DFT results

formula & symmetry & system & method & result \\
\hline
intermetallic Sr$_{2}$Au$_{4}$InSn$_{3}$ & C222, No. 21 & - & PBEsol & density of states within about 0.4 eV of the Fermi level 0.406 states/eV per atom \\
Ru$_{4}$SeCl$_{9}$Br$_{2}$ & Cm, No. 8 & near pair & HSE06+D3(BJ) & density of states within about 0.4 eV of the Fermi level 0.221 states/eV per atom \\
intermetallic TaCo$_{2}$ & Fd-3m, No. 227 & In$_\text{Co}$, site fraction 1/16 & r2SCAN & density of states within about 0.4 eV of the Fermi level 1.030 states/eV per atom; spin polarisation near the Fermi level 1.72 %; largest spin moment on one atom 1.544 μB \\
orthorhombic YVO$_{3}$ & - & P$_\text{O}$ (5-fold site), site fraction 1/24 & PBEsol & density of states within about 0.4 eV of the Fermi level 0.461 states/eV per atom; spin polarisation near the Fermi level 93.63 %; net spin moment of the cell 15 μB; largest spin moment on one atom 1.561 μB \\
Zn$_{2}$SnAs$_{3}$ (zinc tin arsenide) & Cc, No. 9 & neutral V$_\text{Zn}$ (site 1 of 2), 36-site supercell & SOGGA11 & density of states within about 0.4 eV of the Fermi level 0.246 states/eV per atom \\
Sr$_{2}$RuRhGe$_{2}$ (strontium ruthenium rhodium germanide) & P-4m2, No. 115 & neutral V$_\text{Ru}$, 24-site supercell & LDA & density of states within about 0.4 eV of the Fermi level 0.595 states/eV per atom \\
TaMoSi (tantalum molybdenum silicide) & P-62m, No. 189 & As$_\text{Si}$ (6-fold site), site fraction 1/9 & r²SCAN+SOC & density of states within about 0.4 eV of the Fermi level 0.300 states/eV per atom \\
TaW$_{3}$Mo$_{4}$Ru$_{4}$Pt$_{4}$ & Immm, No. 71 & - & PBEsol & density of states within about 0.4 eV of the Fermi level 0.632 states/eV per atom; shear modulus (Hill average) 169.2 GPa; Young's modulus (Hill average) 429.9 GPa; highest zone-centre vibration of the computed cell 236.1 cm⁻¹; energy of mixing from WMoRuPt and TaMoRuPt in the Pmmm structure -3.543 meV/atom; Poisson's ratio (Hill average) 0.270 \\
ZrMnP (zirconium manganese phosphide) & Pnma, No. 62 & Hf$_\text{Zr}$, Hf doping level: 25% & OFR2 & density of states within about 0.4 eV of the Fermi level 0.416 states/eV per atom; spin polarisation near the Fermi level -21.92 %; net spin moment of the cell 7.767 μB; largest spin moment on one atom 2.100 μB \\
γ2-Cr$_{5}$Al$_{8}$ & - & Sn$_\text{Al}$ (next to 9 Al and 3 Cr), site fraction 1/16 & AM05 & density of states within about 0.4 eV of the Fermi level 0.804 states/eV per atom; spin polarisation near the Fermi level -3.87 %; net spin moment of the cell 3.985 μB; largest spin moment on one atom 0.843 μB \\
TiPd2 & I4/mmm & Ga substituting for Pd, 1 in 18 & HISS & density of states within about 0.4 eV of the Fermi level 0.330 states/eV per atom \\
rock-salt LuSe & Fm-3m & - & r²SCAN+D4+SOC & density of states within about 0.4 eV of the Fermi level 0.424 states/eV per atom \\